Within DFT (LDA), NbSn [Pm-3m] is found to have a density of states N(E) averaged over approximately EF ± 0.2 eV of 0.884 states/eV per atom and a mean carrier speed at the Fermi energy of 4.589 10⁵ m/s.
Mo4W5 intermetallic [No. 12] was studied in DFT-r2SCAN, where its min. Mo–1NN distance equals 2.733 Å and its longest Mo bond length in the first coordination shell equals 2.749 Å.
Within DFT-PBEsol, Cs2Te3 [Cmc21] (-1% uniaxial strain along [100]) is found to have an average electron effective mass of 0.65 m_e.
Within evGW0@PBEsol, BaSrSnO4 (barium strontium tin oxide) [No. 63] is found to have a computed min. direct gap of 4.777 eV.
Within DFT (LDA), Mg2Ni2Si3 (magnesium nickel silicide) [No. 12] (+2% axial strain along [100] at fixed cross-section) is found to have a density of states N(E) averaged over approximately EF ± 0.2 eV of 0.301 states/eV per atom.
BaSrCuAsO [No. 8] was studied in DFT-PBEsol, where its E_form equals -1.4 eV per atom.
ordered InSb0.2As0.8 [No. 139] (pressure: 2 GPa) was studied in PET-OMAD-S (machine-learned potential), where its mean atomic volume equals 23 Å³/atom.
Within EAM (force field), CoNiCu intermetallic [No. 156] (pressure: 4 GPa) is found to have a mean atomic volume of 11 Å³/atom.
Within DFT-r2SCAN, Mg2Hg3Zn2Te7 (magnesium mercury zinc telluride) [No. 160] (-2.25% equibiaxial strain in (10-10), other strain components zero) is found to have an E_strained − E_unstrained of 10.84 meV per atom and a mean in-plane stress σ∥ (positive = tensile) of -2.421 GPa.
Within vdW-DF2, ordered TiSe0.25Te1.75 [No. 156] is found to have a mean atomic volume of 31 Å³/atom.
Within DFT (LDA), Nb2Co2GaBi intermetallic [No. 122] is found to have an E_form of -0.3 eV per atom.
Within r2SCAN+rVV10, Mn2Cd5Ga intermetallic [No. 55] is found to have a computed E_gap of 0.0 eV.